Simulation summary

Q: What does TM give for Sc2Ir (Fd-3m)?
A: The D(E) averaged from about 0.4 eV below to about 0.4 eV above E_F is 0.803 states/eV per atom.

Q: What does SOGGA give for a neutral missing C atom (v_C) (site 1 of 4) in ordered Ge0.75Si0.25C (Pm) (supercell size: 32 atoms)?
A: The D(E) averaged from about 0.4 eV below to about 0.4 eV above E_F is 0.276 states/eV per atom.

Q: What does HSE06 hybrid DFT give for substitutional Ti on the Nb site (Ti_Nb) in HfTaNb (P3m1) (1/9 substitution)?
A: The D(E) averaged from about 0.4 eV below to about 0.4 eV above E_F is 0.928 states/eV per atom.

Task: estimate the DFT (PBEsol) result for substitutional Ge on the Bi site (Ge_Bi) in Pd5BiSe (P4/mmm) (1/4 substitution).
Answer: D(E) averaged from about 0.4 eV below to about 0.4 eV above E_F 0.615 states/eV per atom

Q: What does DFT (PBEsol) give for Sc2PSe (Pmmn)?
A: The D(E) averaged from about 0.4 eV below to about 0.4 eV above E_F is 0.365 states/eV per atom.

Task: estimate the r2SCAN meta-GGA result for a neutral missing Co atom (v_Co) (site 3 of 3) in WRhCo2 (Amm2) (supercell size: 32 atoms).
Answer: D(E) averaged from about 0.4 eV below to about 0.4 eV above E_F 0.638 states/eV per atom, electron spin polarization in an energy window around E_F -7.39 %, total spin moment per cell 13.87 μB and maximum local spin moment 1.388 μB

Q: What does HSE06 hybrid DFT give for substitutional N on the O site (N_O) in Y3ScO (R-3m) (1/7 substitution)?
A: The D(E) averaged from about 0.4 eV below to about 0.4 eV above E_F is 1.008 states/eV per atom.

Q: What does DFT (PBEsol) give for a neutral missing Si atom (v_Si) (5-fold site) in Ba2ZnGa4Si3 (P-4m2) (supercell size: 30 atoms)?
A: The D(E) averaged from about 0.4 eV below to about 0.4 eV above E_F is 0.361 states/eV per atom.

Task: estimate the r2SCAN meta-GGA result for a neutral missing Zn atom (v_Zn) in Mg3Y3Zn2Al (P31m) (supercell size: 27 atoms).
Answer: D(E) averaged from about 0.4 eV below to about 0.4 eV above E_F 0.655 states/eV per atom

Q: What does HISS give for Mg6CuGa2 (P-62m)?
A: The D(E) averaged from about 0.4 eV below to about 0.4 eV above E_F is 0.298 states/eV per atom.

Task: estimate the DFT (PBEsol) result for a neutral missing Cu atom (v_Cu) in IrCuIn4 (P4/mmm) (supercell size: 24 atoms).
Answer: D(E) averaged from about 0.4 eV below to about 0.4 eV above E_F 0.454 states/eV per atom

Q: What does N12 give for W2C3 (Imm2)?
A: The D(E) averaged from about 0.4 eV below to about 0.4 eV above E_F is 0.361 states/eV per atom.